Simulation summary

According to DFT (r2SCAN), PbH₃Br [Cmc2₁] has an average electron effective mass of 0.40 m_0.
At the rev-vdW-DF2 level, ordered In₀.₁₂₅Ga₀.₈₇₅Se₀.₈₇₅S₀.₁₂₅ [P3m1] (ε_biax = +2% in the (0001) plane) (remark: doubtful: the gap is so narrow that the bands may be inverted) shows an average electron effective mass of 0.07 m_0.